CdHgSe2 (space group P-4m2), Al substituting for Hg, under +0.5% of biaxial strain in the (001) plane, 25% Al; LAK; calculated widest gap near the Fermi level: 0.434 eV; calculated gap between filled and empty levels: 0.000 eV
W3Ge2Si4 (space group No. 139), V_{Si}^0 (next to 4 Ge, 1 Si and 5 W), 36 atoms per supercell, pure elements as reference; DFT (PBE); formation energy: 1.54 eV
HfTiO4 (space group Pmn21); DFT (PBE); calculated smallest direct gap: 3.528 eV
Ge3N4 (space group No. 220), V_{Ge}^0, supercell size: 28 atoms, chemical potential limit: N-rich; PBE+D3 (remark: doubtful: it includes the strain energy of another functional's geometry); formation energy: 6.72 eV
β-Si3N4, (0001) surface, 7.3 Å thin film; r2SCAN meta-GGA; surface energy: 3.05 J/m²; vs measured: Si3N4 (phase not stated): mean surface energy = 1.8 J/m² (powder, clean, not oxidised)
GaAl2N3 (space group No. 156), Al_{Ga}^0, biaxially strained by +2% in the (0001) plane ({111} in cubic notation), cell of 24 atoms, elemental reference states; DFT-LDA (remark: doubtful: it includes the strain energy of another functional's geometry); formation energy: -1.71 eV
C40 VSi2 (space group No. 181), (0001) surface, 6.4 Å thin film; PW91; work function: 4.16 eV; vs measured: VSi2 (P6222): work function = 3.2 eV (298 K)
Ti3Co3Ge2Si (space group No. 143), Al_{Ge} (next to 3 Co and 6 Ti), sublattice concentration 1/6; DFT (PBEsol); lattice constant a: 6.025 Å; lattice constant c: 3.747 Å; mean distance from the doped site to its 9 nearest neighbours: 2.545 Å; change in volume per atom: 0.356 %
GeSi3C3Sn (space group No. 156), (11-20) surface, 6.8 Å thin film; PBEsol+D3; density of states within about 0.2 eV of the Fermi level: 0.185 states/eV per atom
RbK2AuO (space group No. 123); DFT (PBEsol) (remark: doubtful: the cell and its end members may not have kept one structure); energy of mixing from K3AuO and Rb3AuO in the Pm-3m structure: 1.233 meV/atom
MoFeP (space group Pnma), (010) surface, 7.3 Å film; DFT (PBE) (remark: doubtful: it includes the strain energy of another functional's geometry); surface energy: 2.80 J/m²
2H-Ge, (10-10) surface, hydrogen-terminated film, 3.5 Å thick; DFT (PBEsol); ionization energy: 4.80 eV